Calculated properties

amorphous In-Zn oxide (In:Zn = 1:2), O atom (neighbours Zn at 1.89 Å (which has 3 O), Zn at 2.07 Å (4 O), In at 2.29 Å (6 O), In at 2.32 Å (5 O); 2.3 Å from the defect) at an O vacancy (charge 0; the missing O was bonded to 5 Zn; nearest metals Zn at 1.7 Å, Zn at 1.8 Å, Zn at 2.0 Å, Zn at 2.1 Å and Zn at 2.5 Å), 1 eV broadening, energy scale calibrated to ZnO's measured peak
functional: r²SCAN with a full core hole
remark: such values missed their lab check; a learned potential made the glass; it may ionize in a larger cell
O K-edge absorption threshold (taken at a cross-section of 0.25 Mb): 531.50 eV
center of gravity of the O K-edge absorption from 528 to 548 eV: 538.31 eV
O K-edge XAS peak position (1st of 3 peaks): 533.5 eV
energy of the 2nd of 3 peaks in the O K-edge XANES: 538.3 eV
O K-edge XANES peak position (peak 3 of 3): 544.0 eV

amorphous In-Ga-Zn-O (In:Ga:Zn = 2:3:1), O atom (neighbours Ga at 1.81 Å (which has 4 O), Ga at 1.92 Å (5 O), In at 2.12 Å (6 O)), melt-quench model no. 1, without defects, 1 eV smearing, energy calibration from the experimental ZnO peak position
functional: r²SCAN with a full core hole
remark: such values missed their lab check; a learned potential made the glass
O K-edge absorption threshold (taken at a cross-section of 0.25 Mb): 532.50 eV
center of gravity of the O K-edge absorption from 528 to 548 eV: 538.73 eV
O K-edge XAS peak position (1st of 4 peaks): 534.0 eV
energy of the 2nd of 4 peaks in the O K-edge XANES: 537.1 eV
O K-edge XANES peak position (peak 3 of 4): 545.2 eV
location of the 4th of 4 maxima in the O K-edge absorption cross-section: 547.2 eV

amorphous In-Ga-Zn oxide (In:Ga:Zn = 10:1:1), O atom (neighbours Ga at 1.87 Å (which has 4 O), Ga at 1.88 Å (4 O), In at 2.07 Å (4 O)), defect-free, quenched sample 6, 1 eV broadening, energy scale calibrated to ZnO's measured peak
functional: r²SCAN with half a core hole
remark: such values missed their lab check; a learned potential made the glass
O K-edge absorption threshold (taken at a cross-section of 0.25 Mb): 532.25 eV
center of gravity of the O K-edge absorption from 528 to 548 eV: 538.85 eV
O K-edge XAS peak position (1st of 3 peaks): 535.8 eV
energy of the 2nd of 3 peaks in the O K-edge XANES: 538.5 eV
O K-edge XANES peak position (peak 3 of 3): 546.4 eV

a-InZnO (In:Zn = 2:1), O atom (neighbours In at 2.17 Å (which has 6 O), In at 2.20 Å (3 O), In at 2.23 Å (6 O), In at 2.34 Å (6 O); 3.5 Å from the defect) at an O vacancy (charge 0; the missing O was bonded to 3 In; nearest metals In at 1.7 Å, In at 1.8 Å, In at 2.8 Å, In at 3.3 Å and In at 3.7 Å), broadening of 1 eV, energy axis shifted so the ZnO peak matches experiment
functional: r²SCAN with half a core hole
remark: such values missed their lab check; a learned potential made the glass
O K-edge absorption threshold (taken at a cross-section of 0.25 Mb): 530.52 eV
center of gravity of the O K-edge absorption from 528 to 548 eV: 538.02 eV
O K-edge XAS peak position (1st of 2 peaks): 533.3 eV
energy of the 2nd of 2 peaks in the O K-edge XANES: 538.4 eV

amorphous In-Ga-Zn-O (In:Ga:Zn = 3:2:1), O atom (neighbours Ga at 1.80 Å (which has 4 O), Zn at 1.91 Å (5 O), Zn at 1.92 Å (4 O)), melt-quench model no. 5, without defects, 1 eV smearing, energy calibration from the experimental ZnO peak position
functional: r²SCAN with a full core hole
remark: such values missed their lab check; a learned potential made the glass
O K-edge absorption threshold (taken at a cross-section of 0.25 Mb): 532.49 eV
center of gravity of the O K-edge absorption from 528 to 548 eV: 538.58 eV
O K-edge XAS peak position (1st of 2 peaks): 535.6 eV
energy of the 2nd of 2 peaks in the O K-edge XANES: 539.6 eV

amorphous In-Ga oxide (In:Ga = 1:2), O atom (neighbours Ga at 1.88 Å (which has 5 O), In at 2.06 Å (6 O), In at 2.17 Å (6 O); 3.12 Å from the defect) at an O vacancy (charge 0; the missing O was bonded to 3 Ga; nearest metals Ga at 1.5 Å, Ga at 1.5 Å, Ga at 2.4 Å, Ga at 3.0 Å and Ga at 3.0 Å), 1 eV broadening, energy scale calibrated to ZnO's measured peak
functional: r²SCAN with half a core hole
remark: such values missed their lab check; a learned potential made the glass
O K-edge absorption threshold (taken at a cross-section of 0.25 Mb): 531.33 eV
center of gravity of the O K-edge absorption from 528 to 548 eV: 538.92 eV
O K-edge XAS peak position (1st of 5 peaks): 532.6 eV
energy of the 2nd of 5 peaks in the O K-edge XANES: 534.7 eV
O K-edge XANES peak position (peak 3 of 5): 537.0 eV
location of the 4th of 5 maxima in the O K-edge absorption cross-section: 540.5 eV

a-InGaO (In:Ga = 1:5), O atom (neighbours Ga at 1.88 Å (which has 4 O), Ga at 1.90 Å (4 O), Ga at 1.93 Å (4 O); 3.81 Å from the defect) at an O vacancy (charge +2; the missing O was bonded to 3 Ga; nearest metals Ga at 1.7 Å, Ga at 2.1 Å, Ga at 2.2 Å, Ga at 2.5 Å and Ga at 3.3 Å), broadening of 1 eV, energy axis shifted so the ZnO peak matches experiment
functional: r²SCAN with a full core hole
remark: such values missed their lab check; a learned potential made the glass
O K-edge absorption threshold (taken at a cross-section of 0.25 Mb): 532.90 eV
center of gravity of the O K-edge absorption from 528 to 548 eV: 538.55 eV
O K-edge XAS peak position (1st of 2 peaks): 534.6 eV
energy of the 2nd of 2 peaks in the O K-edge XANES: 537.0 eV

a-GaZnO (Ga:Zn = 2:1), O atom (of a hydroxyl; neighbours Ga at 1.88 Å (which has 5 O), Zn at 1.90 Å (4 O); H at 0.989 Å; 0.99 Å from the defect) at interstitial H (charge +1; as a hydroxyl; nearest metals Ga at 2.4 Å, Zn at 2.5 Å, Zn at 2.6 Å, Ga at 2.7 Å and Ga at 3.0 Å), broadening of 1 eV, energy axis shifted so the ZnO peak matches experiment
functional: r²SCAN with a full core hole
remark: such values missed their lab check; a learned potential made the glass; includes a lasting rearrangement of the glass
O K-edge absorption threshold (taken at a cross-section of 0.25 Mb): 533.44 eV
center of gravity of the O K-edge absorption from 528 to 548 eV: 540.11 eV
O K-edge XAS peak position (1st of 2 peaks): 539.4 eV
energy of the 2nd of 2 peaks in the O K-edge XANES: 542.5 eV

amorphous In-Ga-Zn-O (In:Ga:Zn = 1:2:1), O atom (neighbours Ga at 1.83 Å (which has 4 O), Zn at 1.89 Å (4 O), In at 2.08 Å (5 O)), melt-quench model no. 6, without defects, 1 eV smearing, energy calibration from the experimental ZnO peak position
functional: r²SCAN with a full core hole
remark: such values missed their lab check; a learned potential made the glass
O K-edge absorption threshold (taken at a cross-section of 0.25 Mb): 532.03 eV
center of gravity of the O K-edge absorption from 528 to 548 eV: 538.52 eV
O K-edge XAS peak position (1st of 2 peaks): 533.6 eV
energy of the 2nd of 2 peaks in the O K-edge XANES: 536.6 eV

amorphous In-Ga-Zn-O (In:Ga:Zn = 1:3:6), random O atom, free of defects
functional: LAK with a full core hole on r²SCAN geometries
remark: such values missed their lab check; a learned potential made the glass
O K-edge XAS onset energy averaged over 64 sites (at a cross section of 0.25 Mb, broadened by 1 eV, aligned to the experimental ZnO peak): 532.19 eV
lowest O K-edge XAS onset energy among 64 sites (at a cross section of 0.25 Mb, broadened by 1 eV, aligned to the experimental ZnO peak): 531.02 eV
photon energy at which the O K-edge absorption cross-section rises to 0.25 Mb (highest of 64 sites, 1 eV broadening, calibrated on the experimental ZnO peak): 533.45 eV
1σ dispersion in the onset position of the oxygen K absorption edge over 64 sites: 0.45 eV
O K-edge absorption onset averaged over the 8 sites bonded to 2 Ga and 1 Zn (0.25 Mb threshold, 1 eV broadening, calibrated to the measured ZnO peak): 532.55 eV
O K-edge absorption onset averaged over the 3 sites bonded to 2 Ga and 2 Zn (0.25 Mb threshold, 1 eV broadening, calibrated to the measured ZnO peak): 533.05 eV

a-GaZnO (Ga:Zn = 1:1), O atom (neighbours Ga at 1.84 Å (which has 4 O), Ga at 1.87 Å (4 O), Zn at 1.95 Å (4 O)), melt-quench model no. 2, without defects, 1 eV smearing, energy calibration from the experimental ZnO peak position
functional: r²SCAN with half a core hole
remark: such values missed their lab check; a learned potential made the glass
O K-edge absorption threshold (taken at a cross-section of 0.25 Mb): 532.98 eV
center of gravity of the O K-edge absorption from 528 to 548 eV: 539.06 eV
O K-edge XAS peak position (1st of 3 peaks): 534.9 eV
energy of the 2nd of 3 peaks in the O K-edge XANES: 536.6 eV
O K-edge XANES peak position (peak 3 of 3): 538.1 eV

amorphous In-Ga-Zn oxide (In:Ga:Zn = 3:1:1), O atom (neighbours Ga at 1.88 Å (which has 4 O), Zn at 2.14 Å (4 O), In at 2.14 Å (5 O), In at 2.18 Å (6 O); 2.6 Å from the defect) at an O vacancy (charge 0; the missing O was bonded to 2 In and 2 Zn; nearest metals Zn at 1.4 Å, Zn at 1.5 Å, In at 2.4 Å, In at 2.6 Å and Zn at 3.6 Å), 1 eV broadening, energy scale calibrated to ZnO's measured peak
functional: LAK with a full core hole on r²SCAN geometries
remark: such values missed their lab check; a learned potential made the glass
O K-edge absorption threshold (taken at a cross-section of 0.25 Mb): 532.27 eV
center of gravity of the O K-edge absorption from 528 to 548 eV: 538.25 eV
O K-edge XAS peak position (1st of 2 peaks): 534.6 eV
energy of the 2nd of 2 peaks in the O K-edge XANES: 538.4 eV

a-GaZnO (Ga:Zn = 1:5), O atom (neighbours Ga at 1.87 Å (which has 4 O), Zn at 1.99 Å (4 O), Zn at 2.05 Å (5 O), Zn at 2.06 Å (4 O)), melt-quench model no. 5, without defects, 1 eV smearing, energy calibration from the experimental ZnO peak position
functional: LAK with a full core hole on r²SCAN geometries
remark: such values missed their lab check; a learned potential made the glass
O K-edge absorption threshold (taken at a cross-section of 0.25 Mb): 532.37 eV
center of gravity of the O K-edge absorption from 528 to 548 eV: 538.59 eV
O K-edge XAS peak position (1st of 3 peaks): 534.2 eV
energy of the 2nd of 3 peaks in the O K-edge XANES: 536.0 eV
O K-edge XANES peak position (peak 3 of 3): 543.8 eV

InGaZnO<sub>4</sub> (amorphous, quench rate = 3 K/ps), O atom (neighbours Ga at 1.87 Å (which has 4 O), Zn at 1.99 Å (5 O), In at 2.22 Å (6 O), In at 2.29 Å (6 O)), melt-quench model no. 8, without defects, 1 eV smearing, energy calibration from the experimental ZnO peak position
functional: LAK with a full core hole on r²SCAN geometries
remark: such values missed their lab check; a learned potential made the glass
O K-edge absorption threshold (taken at a cross-section of 0.25 Mb): 532.53 eV
center of gravity of the O K-edge absorption from 528 to 548 eV: 538.62 eV
O K-edge XAS peak position (1st of 4 peaks): 534.5 eV
energy of the 2nd of 4 peaks in the O K-edge XANES: 537.0 eV
O K-edge XANES peak position (peak 3 of 4): 540.6 eV
location of the 4th of 4 maxima in the O K-edge absorption cross-section: 547.0 eV

amorphous In-Ga-Zn-O (In:Ga:Zn = 1:3:2), O atom (neighbours Ga at 1.89 Å (which has 5 O), Zn at 1.99 Å (4 O), Zn at 1.99 Å (4 O), Zn at 2.00 Å (4 O)), melt-quench model no. 8, without defects, 1 eV smearing, energy calibration from the experimental ZnO peak position
functional: LAK with a full core hole on r²SCAN geometries
remark: such values missed their lab check; a learned potential made the glass
O K-edge absorption threshold (taken at a cross-section of 0.25 Mb): 532.56 eV
center of gravity of the O K-edge absorption from 528 to 548 eV: 538.82 eV
O K-edge XAS peak position (1st of 2 peaks): 535.8 eV
energy of the 2nd of 2 peaks in the O K-edge XANES: 538.7 eV

amorphous In-Ga-Zn oxide (In:Ga:Zn = 5:1:6), O atom (neighbours Zn at 1.96 Å (which has 4 O), Zn at 2.02 Å (4 O), Zn at 2.08 Å (3 O), In at 2.26 Å (6 O); 2.35 Å from the defect) at an O vacancy (charge 0; the missing O was bonded to 4 Zn; nearest metals Zn at 1.6 Å, Zn at 1.6 Å, Zn at 1.7 Å, Zn at 2.1 Å and Ga at 3.5 Å), 1 eV broadening, energy scale calibrated to ZnO's measured peak
functional: r²SCAN with a full core hole
remark: such values missed their lab check; a learned potential made the glass
O K-edge absorption threshold (taken at a cross-section of 0.25 Mb): 531.97 eV
center of gravity of the O K-edge absorption from 528 to 548 eV: 538.27 eV
O K-edge XAS peak position (1st of 3 peaks): 534.1 eV
energy of the 2nd of 3 peaks in the O K-edge XANES: 538.6 eV
O K-edge XANES peak position (peak 3 of 3): 543.8 eV

amorphous In-Ga-Zn-O (In:Ga:Zn = 2:1:1), O atom (of a hydroxyl; neighbours Zn at 2.08 Å (which has 4 O), In at 2.17 Å (6 O), Zn at 2.21 Å (6 O); H at 0.972 Å; 0.97 Å from the defect) at interstitial H (charge +1; as a hydroxyl; nearest metals Zn at 2.5 Å, In at 2.6 Å, Zn at 2.7 Å, Ga at 2.9 Å and Zn at 2.9 Å), broadening of 1 eV, energy axis shifted so the ZnO peak matches experiment
functional: r²SCAN with half a core hole
remark: such values missed their lab check; a learned potential made the glass; includes a lasting rearrangement of the glass
O K-edge absorption threshold (taken at a cross-section of 0.25 Mb): 533.91 eV
center of gravity of the O K-edge absorption from 528 to 548 eV: 539.70 eV
O K-edge NEXAFS peak energy (sole peak): 537.1 eV

amorphous Ga-Zn oxide (Ga:Zn = 1:2), O atom (neighbours Ga at 1.83 Å (which has 4 O), Zn at 1.94 Å (4 O), Zn at 2.01 Å (4 O)), defect-free, quenched sample 6, 1 eV broadening, energy scale calibrated to ZnO's measured peak
functional: r²SCAN with half a core hole
remark: such values missed their lab check; a learned potential made the glass
O K-edge absorption threshold (taken at a cross-section of 0.25 Mb): 531.95 eV
center of gravity of the O K-edge absorption from 528 to 548 eV: 538.93 eV
O K-edge XAS peak position (1st of 3 peaks): 534.3 eV
energy of the 2nd of 3 peaks in the O K-edge XANES: 537.2 eV
O K-edge XANES peak position (peak 3 of 3): 541.9 eV

a-InZnO (In:Zn = 1:1), O atom (neighbours Zn at 1.98 Å (which has 4 O), Zn at 1.99 Å (4 O), Zn at 2.04 Å (4 O), In at 2.24 Å (5 O)), melt-quench model no. 7, without defects, 1 eV smearing, energy calibration from the experimental ZnO peak position
functional: r²SCAN with a full core hole
remark: such values missed their lab check; a learned potential made the glass
O K-edge absorption threshold (taken at a cross-section of 0.25 Mb): 531.93 eV
center of gravity of the O K-edge absorption from 528 to 548 eV: 538.45 eV
O K-edge XAS peak position (1st of 3 peaks): 533.7 eV
energy of the 2nd of 3 peaks in the O K-edge XANES: 536.9 eV
O K-edge XANES peak position (peak 3 of 3): 544.9 eV

amorphous In-Ga-Zn oxide (In:Ga:Zn = 4:2:3), O atom (neighbours Ga at 1.86 Å (which has 4 O), Zn at 1.99 Å (4 O), In at 2.12 Å (6 O), Zn at 2.13 Å (4 O)), defect-free, quenched sample 6, 1 eV broadening, energy scale calibrated to ZnO's measured peak
functional: r²SCAN with a full core hole
remark: such values missed their lab check; a learned potential made the glass
O K-edge absorption threshold (taken at a cross-section of 0.25 Mb): 532.63 eV
center of gravity of the O K-edge absorption from 528 to 548 eV: 538.35 eV
O K-edge XAS peak position (1st of 3 peaks): 536.1 eV
energy of the 2nd of 3 peaks in the O K-edge XANES: 537.8 eV
O K-edge XANES peak position (peak 3 of 3): 543.1 eV

a-GaZnO (Ga:Zn = 5:1), O atom (neighbours Ga at 1.82 Å (which has 4 O), Ga at 1.86 Å (3 O), Zn at 1.95 Å (3 O); 2.93 Å from the defect) at an O vacancy (charge 0; the missing O was bonded to 3 Ga; nearest metals Ga at 1.4 Å, Ga at 1.6 Å, Ga at 2.6 Å, Ga at 3.3 Å and Ga at 3.3 Å), broadening of 1 eV, energy axis shifted so the ZnO peak matches experiment
functional: LAK with a full core hole on r²SCAN geometries
remark: such values missed their lab check; a learned potential made the glass; includes a lasting rearrangement of the glass
O K-edge absorption threshold (taken at a cross-section of 0.25 Mb): 532.65 eV
center of gravity of the O K-edge absorption from 528 to 548 eV: 538.76 eV
O K-edge XAS peak position (1st of 3 peaks): 534.3 eV
energy of the 2nd of 3 peaks in the O K-edge XANES: 536.9 eV
O K-edge XANES peak position (peak 3 of 3): 541.6 eV

amorphous In-Ga-Zn oxide (In:Ga:Zn = 1:4:1), O atom (neighbours Ga at 1.84 Å (which has 5 O), Ga at 1.89 Å (5 O), Ga at 2.01 Å (6 O)), defect-free, quenched sample 3, 1 eV broadening, energy scale calibrated to ZnO's measured peak
functional: r²SCAN with half a core hole
remark: such values missed their lab check; a learned potential made the glass
O K-edge absorption threshold (taken at a cross-section of 0.25 Mb): 532.74 eV
center of gravity of the O K-edge absorption from 528 to 548 eV: 539.41 eV
O K-edge XAS peak position (1st of 3 peaks): 535.2 eV
energy of the 2nd of 3 peaks in the O K-edge XANES: 538.0 eV
O K-edge XANES peak position (peak 3 of 3): 540.4 eV

a-InGaO (In:Ga = 2:1), O atom (neighbours In at 2.06 Å (which has 4 O), In at 2.06 Å (5 O), In at 2.12 Å (6 O)), melt-quench model no. 7, without defects, 1 eV smearing, energy calibration from the experimental ZnO peak position
functional: r²SCAN with a full core hole
remark: such values missed their lab check; a learned potential made the glass
O K-edge absorption threshold (taken at a cross-section of 0.25 Mb): 531.28 eV
center of gravity of the O K-edge absorption from 528 to 548 eV: 538.44 eV
O K-edge XAS peak position (1st of 4 peaks): 532.5 eV
energy of the 2nd of 4 peaks in the O K-edge XANES: 535.3 eV
O K-edge XANES peak position (peak 3 of 4): 537.9 eV
location of the 4th of 4 maxima in the O K-edge absorption cross-section: 545.8 eV

a-InGaO (In:Ga = 3:1), O atom (neighbours Ga at 1.86 Å (which has 4 O), In at 2.09 Å (5 O), In at 2.22 Å (5 O); 2.57 Å from the defect) at an O vacancy (charge 0; the missing O was bonded to 3 In and 1 Ga; nearest metals Ga at 1.6 Å, In at 2.0 Å, In at 2.3 Å, In at 2.7 Å and Ga at 3.4 Å), broadening of 1 eV, energy axis shifted so the ZnO peak matches experiment
functional: r²SCAN with a full core hole
remark: such values missed their lab check; a learned potential made the glass; it may ionize in a larger cell
O K-edge absorption threshold (taken at a cross-section of 0.25 Mb): 531.37 eV
center of gravity of the O K-edge absorption from 528 to 548 eV: 537.96 eV
O K-edge XAS peak position (1st of 3 peaks): 534.1 eV
energy of the 2nd of 3 peaks in the O K-edge XANES: 536.5 eV
O K-edge XANES peak position (peak 3 of 3): 540.5 eV